{"formula": "Sb₃Te₂Se₂", "sg": "C2/m, #12", "xc": "r2SCAN+rVV10", "elongation of the equilibrium crystal shape": 1.05, "equilibrium crystal shape (ECS) flatness": 1.32, "Wulff area ratio A_{hkl}/A_total for the dominant form [%]": 36, "average surface energy γ_avg of the Wulff particle [J m⁻²]": 0.262, "5 nm particle formation energy [eV per atom]": -0.061, "ECS sphericity": 0.91}
{"formula": "TiTaSbO₆", "sg": "Cc, #9", "xc": "r2SCAN+U", "elongation of the equilibrium crystal shape": 1.14}
{"formula": "Zn₂TeS", "sg": "P-4m2, #115", "xc": "r2SCAN+rVV10", "elongation of the equilibrium crystal shape": 1, "equilibrium crystal shape (ECS) flatness": 1.04, "Wulff area ratio A_{hkl}/A_total for the dominant form [%]": 69, "average surface energy γ_avg of the Wulff particle [J m⁻²]": 0.452, "5 nm particle formation energy [eV per atom]": -0.600, "ECS sphericity": 0.91}
{"formula": "Nb₂Se", "sg": "C2/m, #12", "xc": "r²SCAN", "elongation of the equilibrium crystal shape": 1.63, "equilibrium crystal shape (ECS) flatness": 1.39, "Wulff area ratio A_{hkl}/A_total for the dominant form [%]": 43, "average surface energy γ_avg of the Wulff particle [J m⁻²]": 1.013, "5 nm particle formation energy [eV per atom]": -0.449, "ECS sphericity": 0.83}